{"compound": "AgBe2GaTe4", "space_group": "I-42m", "method": "HSE06+D3", "calculated min. direct gap [eV]": 2.63, "ρ_calc [g/cm^3]": 5.86, "energy above the convex hull of competing phases [meV/atom]": 42}
{"compound": "Mg2ZnN2", "space_group": "I4/mmm", "method": "HSE06", "calculated min. direct gap [eV]": 3.27}
{"compound": "Mg2SeS", "space_group": "R3m", "method": "HSE06", "calculated min. direct gap [eV]": 3.73}
{"compound": "Mg3Hg2Se5", "space_group": "I-4m2", "method": "r2SCAN+rVV10", "calculated min. direct gap [eV]": 0.98}
{"compound": "CsLiF2", "space_group": "C2/c", "method": "HSE06", "calculated min. direct gap [eV]": 8.76, "bandgap calculated with spin–orbit coupling (SOC) [eV]": 8.70}
{"compound": "CaSn5O11", "space_group": "Cmcm", "method": "HSE06", "calculated min. direct gap [eV]": 2.76, "bandgap calculated with spin–orbit coupling (SOC) [eV]": 2.29}
{"compound": "LaNb7O19", "space_group": "P321", "method": "HSE06", "calculated min. direct gap [eV]": 3.82}
{"compound": "skutterudite iridium triphosphide", "space_group": "Im-3", "method": "HSE06", "calculated min. direct gap [eV]": 1.07}
{"compound": "ZnGe(PO4)2", "space_group": "P3221", "method": "HSE06", "calculated min. direct gap [eV]": 6.10}
{"compound": "Bi4SnTe7", "space_group": "P-3m1", "method": "HSE06", "calculated min. direct gap [eV]": 0.81}
{"compound": "rutile TiO2", "space_group": "P42/mnm", "method": "HSE06", "calculated min. direct gap [eV]": 3.38, "measured": "smallest direct gap 3.2 eV (rutile)"}
{"compound": "monoclinic LaTaO4", "space_group": "P21/c", "method": "HSE06", "calculated min. direct gap [eV]": 5.17}